DFT results

LaN (100)/SrTiO₃ (110) heterostructure, lattice match 2
functional: r2SCAN+rVV10 with HSE06 band edges
barrier height for holes going from the film to the substrate: 2.72 eV
barrier height for electrons going from the substrate to the film: 0.0267 eV

NaBr (100)/KMnF₃ (100) heterostructure
functional: r2SCAN+rVV10 with HSE06 band edges
barrier height for holes going from the film to the substrate: 0.113 eV
barrier height for electrons going from the substrate to the film: 0.374 eV

Ag₂SiO₃ (011)/cubic C (110) heterostructure
functional: r2SCAN+rVV10 with HSE06 band edges
barrier height for holes going from the film to the substrate: -0.0638 eV
barrier height for electrons going from the substrate to the film: -3.35 eV

P-3m1 Rb2PtC2(10-10) on P-3m1 HfS2(0001)
functional: r2SCAN+rVV10 with HSE06 band edges
barrier height for holes going from the film to the substrate: 1.53 eV
barrier height for electrons going from the substrate to the film: 1.17 eV

AgInSe₂ (101)/AlGaN₂ (100) [wurtzite (11-20)] heterostructure
functional: r2SCAN+rVV10 with HSE06 band edges
barrier height for holes going from the film to the substrate: 1.33 eV
barrier height for electrons going from the substrate to the film: -2.17 eV

K₃AuO (110)/Cu₂SnS₃ (010) heterostructure
functional: r2SCAN+rVV10 with HSE06 band edges
barrier height for holes going from the film to the substrate: -0.0756 eV
barrier height for electrons going from the substrate to the film: 0.729 eV

SrTa₂O₆ (100)/NdRhO₃ (001) heterostructure
functional: r2SCAN+rVV10 with HSE06 band edges
remark: 4f levels left out
barrier height for holes going from the film to the substrate: -1.99 eV
barrier height for electrons going from the substrate to the film: 0.553 eV

RbLaO₂ (0001)/AgInTe₂ (001) heterostructure
functional: r2SCAN+rVV10 with HSE06 band edges
barrier height for holes going from the film to the substrate: -0.633 eV
barrier height for electrons going from the substrate to the film: 3.32 eV

Fm-3m K2O(111) on Fd-3m Si(100), fit 4
functional: r2SCAN+rVV10 with HSE06 band edges
barrier height for holes going from the film to the substrate: -0.244 eV
barrier height for electrons going from the substrate to the film: 1.86 eV

GaSb (110)/ZnF₂ (110) heterostructure
functional: r2SCAN+rVV10 with HSE06 band edges
barrier height for holes going from the film to the substrate: 4.97 eV
barrier height for electrons going from the substrate to the film: -0.574 eV

F-43m AlP(110) on Fd-3m Si(110)
functional: r2SCAN+rVV10 with HSE06 band edges
barrier height for holes going from the film to the substrate: -1.14 eV
barrier height for electrons going from the substrate to the film: 0.00983 eV
expt.: the interface of AlP with Si: valence band offset = 1.35 eV (Si's edge is the higher)

R-3m Bi2Te3(0001) on Pnnm InS(010)
functional: r2SCAN+rVV10 with HSE06 band edges
barrier height for holes going from the film to the substrate: 0.880 eV
barrier height for electrons going from the substrate to the film: -0.746 eV

P42/mnm TiO2(110) on I-42d CdGeAs2(101)
functional: r2SCAN+rVV10 with HSE06 band edges
barrier height for holes going from the film to the substrate: -2.80 eV
barrier height for electrons going from the substrate to the film: 0.116 eV

SrTa₂O₆ (100)/AlInP₂ (100) [zincblende (110)] heterostructure
functional: r2SCAN+rVV10 with HSE06 band edges
barrier height for holes going from the film to the substrate: -4.28 eV
barrier height for electrons going from the substrate to the film: -1.66 eV

BaHfN₂ (001)/Ge (110) heterostructure, lattice match 2
functional: r2SCAN+rVV10 with HSE06 band edges
barrier height for holes going from the film to the substrate: -0.506 eV
barrier height for electrons going from the substrate to the film: 0.965 eV

F-43m InSb(110) on I4/mmm Ba2ZrS4(001)
functional: r2SCAN+rVV10 with HSE06 band edges
barrier height for holes going from the film to the substrate: 1.19 eV
barrier height for electrons going from the substrate to the film: -0.0837 eV